First-principles data

Within LDA (VWN), Ru4Cu [I4/m] (+5.4% shear strain between [100] and [001]) is found to have an average DOS within approximately ±0.2 eV of the Fermi level of 1.218 states/eV per atom.